compound; symmetry; theory; result; measured
CaYNiH5; P21/m; DFT (r2SCAN); formation energy -0.62 eV/atom; -
chalcopyrite CdGeP2; I-42d; r2SCAN with independent particles and r2SCAN's gap; "ion-clamped dielectric constant within the independent-particle approximation (IPA) 11.19; difference in optical absorption threshold between polarizations 0.22 eV"; electronic permittivity = 9.85 (chalcopyrite)